formula & symmetry & functional & widening of HSE06's gap by G0W0 [eV] \\
\hline
K2VAsO5 & Pma2 & derived from G₀W₀@HSE06 & 1.59 \\
Pt$_3$Ba$_3$F$_{16}$ & P$\bar{1}$ & derived from G₀W₀@HSE06 & 2.51 \\
BiBaF$_6$ & P1 & derived from G₀W₀@HSE06 & 2.09 \\